First-principles data

crystal & system & theory & remark & O 1s binding energy shift in the initial-state approximation, relative to the O mean in the pristine film [eV] & defect-induced initial-state shift in the O 1s binding energy of the same atom [eV] \\
\hline
amorphous InGaZnO4 & O atom (bonded to 2 In and 1 Zn; 1.61 Å from the defect) at interstitial H (charge -1; as a hydroxyl; nearest metals Ga at 2.6 Å, Zn at 2.6 Å, Zn at 2.8 Å, In at 2.9 Å and In at 3.1 Å) & DFT-r2SCAN & not checked against measurements; a learned potential made the glass; metals trap two of the electrons, and in HSE06 such forms are almost never as stable as charge +1; without the cell's charged background, about 0.2 eV higher per unit of positive charge; with the core hole its sign may differ & -0.19 & 0.22 \\